First-principles data

compound, symmetry, case, functional, remark, result
Pb2ZrTiO6 (PZT 50/50), P4mm, -, DFT (PBE), doubtful: it includes the strain energy of another functional's geometry, formation energy per atom -2.38 eV/atom
TaNb3CN3, Pmm2, -1% uniaxial strain along [001], PET-OMAD-S (machine-learned potential), -, elastic strain energy 1.528 meV per atom; stress along the uniaxial loading direction (positive for tension) -4.598 GPa
intermetallic RuRh2CoAl4, P4mm, -2.25% biaxial strain in the (001) plane, DFT (PBE), -, DOS within ~0.2 eV of EF 0.292 states/eV per atom; elastic strain energy 14.91 meV per atom; mean in-plane normal stress in the tension-positive convention -8.530 GPa
K3P, P63/mmc, +1.8% shear strain between [1-100] and [0001], DFT (PBE), doubtful: the gap is so narrow that the bands may be inverted, hole eff. mass (directional harmonic avg.) 1.630 m0
GePbCSn, P3m1, -, DFT (r2SCAN), -, calculated density 7.457 g/cc; nearest-neighbor distance averaged over all atoms 2.353 angstrom; cell length a 3.467 angstrom; c 8.781 angstrom; mean distance between the Pb site and its first-shell neighbors 2.361 angstrom
lanthanum yttrium niobium oxide (LaYNb2O8), C2, -, DFT (r2SCAN), doubtful, electron effective mass 1.36 m0
PtCu2Al2, R3m, -, DFT (PBEsol), -, cell volume per atom 13.7 A^3/atom
AlB2N2P, Cm, -0.5% uniaxial strain along [001], PBE+D3(BJ), -, cell volume per atom 12.5 A^3/atom
YIn2AlO6, R3, "+1.6% uniaxial strain along [0001], other dimensions held", SCAN, -, computed VBM–CBM gap 2.87 eV
silver indium antimonide (Ag2InSb), Pmma, -, DFT (PBE), -, cell volume per atom 24.0 A^3/atom
CePtSn, Pnma, -, DFT (PBEsol), -, magnetic moment 0.08 μB/atom
Pb4S3Se, Imma, -, DFT (PBEsol), -, cell volume per atom 26.3 A^3/atom
Ba2TiSnO6, P4/mmm, +1% biaxial strain in the (110) plane, rigid-ion Morse (force field), -, elastic strain energy 1.993 meV per atom; mean in-plane normal stress in the tension-positive convention 2.346 GPa
In4N3As, Amm2, -, PET-OMAD-S (machine-learned potential), -, cell volume per atom 18.3 A^3/atom
lead lanthanum tantalum oxide (Pb3LaTa3O12), R3m, -, SevenNet-0 (machine-learned potential), -, formation energy per atom -2.45 eV/atom
WMoO6, P4mm, -0.8% biaxial strain in the (001) plane, HSE06@PBE, -, computed VBM–CBM gap 1.82 eV